Simulation summary

Task: estimate the PBEsol on HSE06 geometries result for an O vacancy (charge 0; 5.1 Å into the amorphous Al2O3 from the interface; nearest its centre are Al at 1.5 Å, Al at 2.0 Å and Al at 2.1 Å) in a stack of amorphous InGaZnO4 with an amorphous Al2O3 overlayer (remark: atoms' shifts narrowly missed their lab check; one small model of the interface).
Answer: initial-state O 1s binding-energy shift caused by the defect (one atom 3.1 Å from the defect's centre) 0.00 eV, initial-state O 1s binding-energy shift caused by the defect (one atom 3.3 Å from the defect's centre) 0.12 eV, initial-state Al 2p binding-energy shift caused by the defect (one atom 3.4 Å from the defect's centre) 0.14 eV, initial-state Al 2p binding-energy shift caused by the defect (one atom 3.7 Å from the defect's centre) 0.05 eV and initial-state Al 2p binding-energy shift caused by the defect (one atom 3.8 Å from the defect's centre) 0.01 eV

Task: estimate the DFT (r2SCAN) result for the H_{i}–N_{P} complex in zinc blende InP (F-43m, no. 216) (in its lowest form at each charge).
Answer: relaxation volume (charge 0) -6.4 Å³, slope of the formation energy with tensile biaxial strain in the (001) plane (charge 0) 25 meV/%, slope of the formation energy with tensile strain under uniaxial stress along [110] (charge 0, minimum over orientations) -22 meV/% and slope of the formation energy with tensile strain under uniaxial stress along [110] (charge 0, maximum over orientations) 46 meV/%

Q: What does rev-vdW-DF2//r²SCAN+rVV10 give for the reaction O-H* + RuCpEt(CO)2 → O-RuEt(CO)2* + CpH (RuCpEt(CO)2 = dicarbonyl(cyclopentadienyl)(ethyl)ruthenium) on non-crystalline HfO2 with 6.7 surface OH groups per square nanometer (1.19 nm² cell) (remark: not checked against measurements; one patch of a glass that a learned potential made)?
A: The reaction energy (from the separated reactants to the adsorbed products) is -0.10 eV, the reaction energy (from the separated reactants to the separated products) is 0.40 eV, the reaction energy (from the separated reactants to the separated products, with the surface annealed) is 0.23 eV and the desorption energy of the gaseous product is 0.50 eV.

Q: What does DFT (PBEsol) give for indium and niobium co-doped HfO2, antipolar orthorhombic phase (Pbca), at 3.12% and 3.12% of cation sites, respectively (stress-free, one quasi-random Hf30InNbO64 cell) (remark: not checked against measurements)?
A: The shortest edge of the pseudocubic cell is 4.990 Å, the middle edge of the pseudocubic cell is 5.047 Å and the longest edge of the pseudocubic cell is 5.217 Å.

Q: What does ωB97M-V//ωB97X-D3(BJ) give for gaseous LaCl2(SMe) (name: dichloro(methanethiolato)lanthanum) (remark: not checked against measurements)?
A: The vertical ionization energy is 9.20 eV, the adiabatic ionization energy (the cation is rearranged) is 8.31 eV, the vertical electron affinity is 1.08 eV, the adiabatic electron affinity is 1.20 eV and the anion vertical detachment energy is 1.28 eV.

Q: What does scalar-relativistic MP2 give for a two-atom system of uncharged K and Sn in free space (lowest electronic state found, relative to the separate atoms) (remark: not checked against measurements)?
A: The interaction energy (0.3 Å apart) is 6553.1 eV, the interaction energy (0.35 Å apart) is 4420.5 eV, the interaction energy (0.4 Å apart) is 3106.5 eV, the interaction energy (0.45 Å apart) is 2258.6 eV, the interaction energy (0.5 Å apart) is 1690.9 eV and the interaction energy (0.6 Å apart) is 994.5 eV.

Q: What does r²SCAN-D4/SMD//B3LYP-D4 with no outer waters give for the aqueous conversion of [Fe(C2H4NO2)(OH)(H2O)3]⁺ (octahedral, sextet, ligand bound by 1 amine N and 1 carboxyl O) to [Fe(C2H5NO2)(OH)2(H2O)3]⁺ (octahedral, sextet, ligand bound by 1 carboxyl O, protonated at amine N) (balanced by liquid water; ligand, in any protonation state: glycinate) (remark: not checked against measurements)?
A: The standard Gibbs energy change at 25 °C is 4.8 kJ/mol.

Task: estimate the r²SCAN with a full core hole result for an O atom (neighbours Ga at 1.90 Å (which has 5 O), Zn at 1.98 Å (4 O), Zn at 2.05 Å (4 O), In at 2.19 Å (5 O)) in non-crystalline InGaZnO4 formed by cooling at 270 kelvin per picosecond (defect-free, quenched sample 1, 1 eV broadening, energy scale calibrated to ZnO's measured peak) (remark: not checked against measurements; a learned potential made the glass).
Answer: peak cross-section of the O K-edge absorption (1st of 3 peaks) 1.15 Mb, peak cross-section of the O K-edge absorption (2nd of 3 peaks) 0.99 Mb and peak cross-section of the O K-edge absorption (3rd of 3 peaks) 0.78 Mb

Q: What does DD-RSH-CAM give for Zn_{Al} in YAG (Y3Al5O12) (Ia-3d, no. 230) (on the 24d site with 4 O neighbours at a mean 1.77 Å) (remark: this method missed its lab check on levels)?
A: The zero phonon line (electron capture at charge 0) is 5.94 eV, the relaxation energy (electron capture at charge 0) is 1.62 eV, the mean phonon energy (electron capture at charge 0) is 58 meV, the lower bound on the Huang Rhys factor (electron capture at charge 0) is 28.0, the classical barrier to nonradiative capture (electron capture at charge 0) is 2.89 eV and the emission peak if radiative (electron capture at charge 0) is 4.32 eV.

Task: estimate the optB88-vdW//rev-vdW-DF2 result for RuH(PF3)4 on the Ru/Si-terminated CsCl-type RuSi(110) surface (remark: the same calculation in rev-vdW-DF2 missed its lab check; some starts fell apart, so it may be short-lived).
Answer: formation energy (against Ru(s), HF(g), PH3(g) and H2(g)) -9.19 eV

Task: estimate the ωB97M-V/SMD//B3LYP-D4 result for the second transition state in the aqueous oxidation of the Si-Si bond of SiH2(OH)-SiH3 (a cluster model of silicon) by HO2⁻ (3 further explicit waters, etchant at 1 mol/L, multistep oxidation; at this point: Si-O forms, Si-Si breaks, O-O breaks and H transfer).
Answer: Si-Si Wiberg bond order (bond to the leaving group) 0.68, intrinsic atomic orbital charge on the central Si 1.04 e and intrinsic atomic orbital charge on the leaving Si 0.26 e

Task: estimate the hybrid DFT (HSE06) result for Cr_W–V_S complex in free-standing monolayer 2H-WS2 (remark: a hybrid suits the metal reservoir poorly; not checked against measurements).
Answer: formation energy when neutral (from bcc Cr, bcc W and α-S) 4.29 eV

Task: estimate the r²SCAN+rVV10 result for one W adatom on 0.25 ML C/Ru(0001) (remark: this method missed its lab check on metal adatoms; the adatom is metastable, as it's lower once it enters or rearranges the surface; the added element's arrangement is assumed).
Answer: adsorption energy from the free atom (negative if bound) -6.899 eV

Q: What does hybrid DFT (HSE06) give for the F_{O}–B_{Si} complex in alpha-quartz SiO2 (P3221, no. 154) (charge -1, spin 1/2, about C1 symmetry, nucleus: O with 2 Si at 1.61 Å, 3.62 Å from the atom with the most spin) (remark: this charge is never the stable one)?
A: The principal ¹⁷O hyperfine value (smallest in size) is -3.95 MHz, the principal ¹⁷O hyperfine value (middle in size) is -3.98 MHz, the principal ¹⁷O hyperfine value (largest in size) is -5.91 MHz and the core-polarization part of the isotropic ¹⁷O hyperfine coupling is 0.26 MHz.

Task: estimate the r²SCAN+rVV10 result for substitutional nitrogen at the O site in the 180° polarization domain wall lying on (010) in Pca2_1 Hf0.5Zr0.5O2 (with the tetragonal pattern kept and the polar layers in register, cations ordered in planes that alternate along c, charge -1, defect at (0.25, 0.75, 0.25) of the non-polar parent's cell, 3-fold O site, one defect per 53 Å² of wall) (remark: not checked against measurements; uncorrected for its images' field, which can attract the wall).
Answer: size of its energy difference between the two domains 0.032 eV

Task: estimate the r²SCAN ΔSCF result for the N_{O}–F_{O} complex in sinoite (Si2N2O) (charge 0, atom: Si with 4 N at 1.62 to 1.79 Å, 1.6 Å from the defect) (remark: such values missed their lab check; the frozen core may make Si's shifts 10 to 20% too large).
Answer: core-level Si 2p binding-energy shift (relative to the perfect crystal) -1.24 eV, initial-state part of the Si 2p shift (relative to the perfect crystal) -1.09 eV and final-state (screening) part of the Si 2p shift (relative to the perfect crystal) -0.15 eV

Q: What does RPBE//rev-vdW-DF2 give for β-PtI2 (remark: on a k-mesh that can miss the band edges)?
A: The computed band gap is 1.17 eV.

Q: What does PBE0-D3(BJ)//ωB97X-D3(BJ) give for the gas-phase ion-pair formation e⁻ + CuCp(PMe3) → CuCp⁻ + PMe3⁺ + e⁻ (remark: not checked against measurements; a structure keeps a stray imaginary mode)?
A: The thermochemical threshold energy at 0 K is 9.01 eV.

Task: estimate the r²SCAN + SOC result for Chevrel phase LiMo6Se8 (R-3, no. 148) (r2SCAN structure).
Answer: mean Fermi velocity 1.58 ×10⁵ m/s

Q: What does DFT (PBEsol) give for wurtzite AlN with Li on 8.33% of the cation sites and Ta on 8.33% of the cation sites (stress-free, one quasi-random Al40Li4Ta4N48 cell) (remark: the same calculation in r2SCAN+rVV10 missed its lab check)?
A: The optical permittivity perpendicular to c is 5.18 and the optical permittivity along c is 5.72.

Q: What does DD-PBE0 give for F_O in amorphous In-Ga-Zn-O (In:Ga:Zn = 3:1:2) (at an O site originally bonded to Zn at 1.96 Å, Zn at 2.05 Å, In at 2.11 Å, In at 2.31 Å) (remark: a learned potential made the glass; not checked against measurements; one site in one model)?
A: The transition level below conduction band (+1/-1) is -0.61 eV.

Q: What does RPBE + transition-state theory with r²SCAN vibrations give for V_{Os} in intermetallic OsAl (Pm-3m, no. 221) (remark: the same calculation in r2SCAN missed its lab check on diffusion in compounds; uses lower magnetic states in which it wasn't relaxed)?
A: The log10 of the defect's own diffusion coefficient in cm²/s at 300 °C is -26.4.

Q: What does DFT (PBEsol) give for P-doped Σ9 (221)[1-10] symmetric tilt grain boundary of fcc Ir (one solute atom per 0.89 nm²) (remark: only its sign in r2SCAN was checked against measurements)?
A: The Rice-Wang change in the work of separation per solute atom (negative if embrittling) (solute left where the cleavage finds it) is -1.46 eV.

Q: What does PBEsol ΔSCF on r²SCAN+rVV10 geometries give for a surface Ru atom (bonded to 6 Al and 4 Ru, and to Cl of the adsorbate; 0.1 Å above the adsorbate-free surface's top heavy atom; one of 2 alike) beside reacted BCl3 (split into BCl2 (on Ru) and Cl (on Al and Ru)) on pristine RuAl(110) (coverage 1.00 per nm²) (remark: its lab check passed, but had no case like this; its calibration, in a metal, may not carry over; other products may be lower)?
A: The core-level Ru 3d5/2 binding energy (from the Fermi level, calibrated to one measured line) is 278.68 eV.